DFT results

| Formula | Space group | System | Theory | Remark | Result |
|---|---|---|---|---|---|
| Ca₂Cr₂O₅ | Pbam | - | DFT-PBEsol | not the ground state | largest spin moment on one atom 2.173 μB |
| LaCrO2S | P4/mmm | - | DFT-PBE | not the ground state; doubtful | largest spin moment on one atom 2.277 μB |
| CaNiSi₂O₆ clinopyroxene | - | - | DFT-r2SCAN | - | largest spin moment on one atom 1.720 μB |
| Cs2KMn3F9 | R3m | - | DFT-r2SCAN | - | largest spin moment on one atom 4.600 μB |
| Co2RhNiP2 | P-62m | +2% uniaxial strain along [0001] | DFT-PBEsol | - | largest spin moment on one atom 0.533 μB |
| NaVPO₅ | C2/c | FM state | LDA+U | - | largest spin moment on one atom 1.008 μB |
| ScBi2FeO6 | R3 | +2.4% uniaxial strain along [0001], other dimensions held | DFT-PBEsol | - | largest spin moment on one atom 3.940 μB; energy relative to the unstrained cell 2.618 meV/atom; uniaxial stress, positive in tension 3.070 GPa |
| MgFeO₂ | Pmmm | (001) in-plane biaxial strain of +1%, no out-of-plane cell relaxation | DFT-PBEsol | - | largest spin moment on one atom 3.381 μB |
| Sc2VC4 | Ibam | - | DFT-PBE | - | largest spin moment on one atom 0.330 μB |
| CrNiO₂ | P3m1 | - | DFT-PBE | - | largest spin moment on one atom 3.131 μB |
| SrCo3Sn4O12 | Im-3 | - | PBE+U | - | largest spin moment on one atom 2.700 μB |
| VSnS₄ | P3m1 | (0001) in-plane biaxial strain of -2.25%, no out-of-plane cell relaxation | PBE+D3(BJ) | - | largest spin moment on one atom 1.045 μB; energy relative to the unstrained cell 12.12 meV/atom; mean in-plane stress, positive in tension -4.346 GPa |
| Na₅CrF₈ | R-3m | - | PBE+U | - | largest spin moment on one atom 2.920 μB |
| CaFeV₃O₈ | Cmc2₁ | - | PBE+U | - | largest spin moment on one atom 4.300 μB |
| Eu₇F₁₂ClBr | P-6 | - | PBE+U | - | largest spin moment on one atom 6.740 μB |
| cubic SrVO₃ | - | - | DFT-PBE | doubtful | largest spin moment on one atom 0.346 μB |